* Ge4IrNi3Y2 (P-4m2, No. 115): r²SCAN Y-4d N(E_F) per eV per Y atom 0.55, Ni-3d N(E_F) per eV per Ni atom 0.40, Ir-5d N(E_F) per eV per Ir atom 0.60, Ge-4s N(E_F) per eV per Ge atom 0.032, Ge-4p N(E_F) per eV per Ge atom 0.26
* Y5AsS4 (Immm): r²SCAN Y-4d N(E_F) per eV per Y atom 0.69, As-4s N(E_F) per eV per As atom 0.005, As-4p N(E_F) per eV per As atom 0.10, S-3p N(E_F) per eV per S atom 0.071
* CaBi (P4/mmm): r2SCAN+rVV10 Ca-3d N(E_F) per eV per Ca atom 0.16, Bi-6s N(E_F) per eV per Bi atom 0.018, Bi-6p N(E_F) per eV per Bi atom 0.44
* Ge2LaZn2 (P4/nmm, No. 129): r²SCAN La-5d N(E_F) per eV per La atom 0.38, La-4f N(E_F) per eV per La atom 0.13, Zn-3d N(E_F) per eV per Zn atom 0.008, Ge-4s N(E_F) per eV per Ge atom 0.031, Ge-4p N(E_F) per eV per Ge atom 0.19
* D019 Co3Ti (P6_3/mmc, No. 194): r²SCAN Ti-3d N(E_F) per eV per Ti atom 0.71, Co-3d N(E_F) per eV per Co atom 1.04
* CuPt4Sb3Sr2 (P-4m2, No. 115): r²SCAN Sr-4d N(E_F) per eV per Sr atom 0.32, Pt-5d N(E_F) per eV per Pt atom 0.32, Cu-3d N(E_F) per eV per Cu atom 0.12, Sb-5s N(E_F) per eV per Sb atom 0.036, Sb-5p N(E_F) per eV per Sb atom 0.40
* Au2BiHo5 (I4/mcm, No. 140): r²SCAN Ho-5d N(E_F) per eV per Ho atom 0.92, Au-5d N(E_F) per eV per Au atom 0.075, Bi-6s N(E_F) per eV per Bi atom 0.015, Bi-6p N(E_F) per eV per Bi atom 0.19
* Co6Ti7 (R-3m, No. 166): r²SCAN Ti-3d N(E_F) per eV per Ti atom 0.75, Co-3d N(E_F) per eV per Co atom 0.67
* Eu3PbN (Pm-3m): r2SCAN+rVV10 Eu-5d N(E_F) per eV per Eu atom 0.31, Eu-4f N(E_F) per eV per Eu atom 2.58, Pb-6s N(E_F) per eV per Pb atom 0.003, Pb-6p N(E_F) per eV per Pb atom 0.35, N-2p N(E_F) per eV per N atom 0.27
* AlGa2Ti2 (Cmc2_1, No. 36): r²SCAN Ti-3d N(E_F) per eV per Ti atom 1.07, Ga-4s N(E_F) per eV per Ga atom 0.021, Ga-4p N(E_F) per eV per Ga atom 0.15, Al-3p N(E_F) per eV per Al atom 0.14
* Ga2Ir3S2 (R-3m, No. 166): r²SCAN Ir-5d N(E_F) per eV per Ir atom 0.65, Ga-4s N(E_F) per eV per Ga atom 0.15, Ga-4p N(E_F) per eV per Ga atom 0.35, S-3p N(E_F) per eV per S atom 0.18
* Al8Mo3 (C2/m, No. 12): r²SCAN Mo-4d N(E_F) per eV per Mo atom 0.068, Al-3p N(E_F) per eV per Al atom 0.017
* Rh2Ta5V (P-4m2, No. 115): r²SCAN Ta-5d N(E_F) per eV per Ta atom 0.34, V-3d N(E_F) per eV per V atom 0.81, Rh-4d N(E_F) per eV per Rh atom 0.28
* BGa2Ru2Y (P4/mmm, No. 123): r²SCAN Y-4d N(E_F) per eV per Y atom 0.32, Ru-4d N(E_F) per eV per Ru atom 0.42, Ga-4s N(E_F) per eV per Ga atom 0.020, Ga-4p N(E_F) per eV per Ga atom 0.18, B-2p N(E_F) per eV per B atom 0.066
* Ge4IrNi15 (P4/mmm, No. 123): r²SCAN Ni-3d N(E_F) per eV per Ni atom 0.81, Ir-5d N(E_F) per eV per Ir atom 1.06, Ge-4s N(E_F) per eV per Ge atom 0.028, Ge-4p N(E_F) per eV per Ge atom 0.14
* Al3Co2Ni (P4/mmm, No. 123): r²SCAN Co-3d N(E_F) per eV per Co atom 0.39, Ni-3d N(E_F) per eV per Ni atom 0.41, Al-3p N(E_F) per eV per Al atom 0.15
* Al12Mg16Ta (R3m, No. 160): r²SCAN Ta-5d N(E_F) per eV per Ta atom 1.56, Al-3p N(E_F) per eV per Al atom 0.32
* AlMoW3 (C2/m, No. 12): r²SCAN W-5d N(E_F) per eV per W atom 0.50, Mo-4d N(E_F) per eV per Mo atom 0.54, Al-3p N(E_F) per eV per Al atom 0.13
* FeIr9Sc2 (P4/mmm, No. 123): r²SCAN Sc-3d N(E_F) per eV per Sc atom 0.38, Fe-3d N(E_F) per eV per Fe atom 0.58, Ir-5d N(E_F) per eV per Ir atom 0.83
* Ni2O5Tl2 (P4/mmm, No. 123): r2SCAN+U Tl-6s N(E_F) per eV per Tl atom 0.26, Tl-6p N(E_F) per eV per Tl atom 0.031, Ni-3d N(E_F) per eV per Ni atom 0.20, O-2p N(E_F) per eV per O atom 0.31
* RuScZr2 (Immm, No. 71): r²SCAN Sc-3d N(E_F) per eV per Sc atom 0.43, Zr-4d N(E_F) per eV per Zr atom 0.69, Ru-4d N(E_F) per eV per Ru atom 0.23
* AuCuPdZn (F-43m, No. 216): r²SCAN Pd-4d N(E_F) per eV per Pd atom 0.25, Cu-3d N(E_F) per eV per Cu atom 0.11, Au-5d N(E_F) per eV per Au atom 0.084, Zn-3d N(E_F) per eV per Zn atom 0.008
* La4SSiTe2 (P2/m, No. 10): r2SCAN+rVV10 La-5d N(E_F) per eV per La atom 0.63, La-4f N(E_F) per eV per La atom 0.093, Si-3p N(E_F) per eV per Si atom 0.13, Te-5s N(E_F) per eV per Te atom 0.002, Te-5p N(E_F) per eV per Te atom 0.074, S-3p N(E_F) per eV per S atom 0.035
* Ag6Ba8Rh (R-3, No. 148): r²SCAN Ba-5d N(E_F) per eV per Ba atom 0.77, Rh-4d N(E_F) per eV per Rh atom 0.15, Ag-4d N(E_F) per eV per Ag atom 0.021
* MgZn4Ge (F-43m): r²SCAN Zn-3d N(E_F) per eV per Zn atom 0.013, Ge-4s N(E_F) per eV per Ge atom 0.043, Ge-4p N(E_F) per eV per Ge atom 0.52
* GdAu (Cmcm): r²SCAN Gd-5d N(E_F) per eV per Gd atom 0.82, Gd-4f N(E_F) per eV per Gd atom 0.055, Au-5d N(E_F) per eV per Au atom 0.042
* CuGa2La3 (Pnma, No. 62): r²SCAN La-5d N(E_F) per eV per La atom 0.64, La-4f N(E_F) per eV per La atom 0.071, Cu-3d N(E_F) per eV per Cu atom 0.085, Ga-4s N(E_F) per eV per Ga atom 0.014, Ga-4p N(E_F) per eV per Ga atom 0.47
* Bi3La6SeTe2 (C2/m, No. 12): r2SCAN+rVV10 La-5d N(E_F) per eV per La atom 0.64, La-4f N(E_F) per eV per La atom 0.13, Bi-6s N(E_F) per eV per Bi atom 0.002, Bi-6p N(E_F) per eV per Bi atom 0.098, Te-5s N(E_F) per eV per Te atom 0.005, Te-5p N(E_F) per eV per Te atom 0.057
* IrSbSc4 (P2_1/m, No. 11): r²SCAN Sc-3d N(E_F) per eV per Sc atom 0.90, Ir-5d N(E_F) per eV per Ir atom 0.26, Sb-5s N(E_F) per eV per Sb atom 0.020, Sb-5p N(E_F) per eV per Sb atom 0.10
* In3Pd3Sr (P6_3/m, No. 176): r²SCAN Sr-4d N(E_F) per eV per Sr atom 0.17, Pd-4d N(E_F) per eV per Pd atom 0.12, In-5s N(E_F) per eV per In atom 0.052, In-5p N(E_F) per eV per In atom 0.31
* Bi2RuTi4 (I4/mcm, No. 140): r²SCAN Ti-3d N(E_F) per eV per Ti atom 0.66, Ru-4d N(E_F) per eV per Ru atom 0.26, Bi-6s N(E_F) per eV per Bi atom 0.004, Bi-6p N(E_F) per eV per Bi atom 0.083
* CNO2Y4 (I4/mmm, No. 139): r²SCAN Y-4d N(E_F) per eV per Y atom 0.28, C-2p N(E_F) per eV per C atom 0.13, O-2p N(E_F) per eV per O atom 0.027, N-2p N(E_F) per eV per N atom 0.061